DFT results

DFT (r2SCAN) predicts that an In atom (bonded to 6 O; 3.56 Å from the defect) at an O vacancy (charge 0; the missing O was bonded to 2 In and 1 Ga; nearest metals Ga at 1.1 Å, In at 2.0 Å, In at 3.0 Å, Zn at 3.2 Å and In at 3.6 Å) in amorphous phase of InGaZnO₄ (270 K/ps quench) (remark: not checked against measurements; a learned potential made the glass; includes a lasting rearrangement of the glass; with the core hole its sign may differ) has an initial-state In 1s binding energy relative to the average for indium in the defect-free film of -0.06 eV and an initial-state In 1s core-level binding energy shift relative to the same atom in the defect-free structure of -0.14 eV.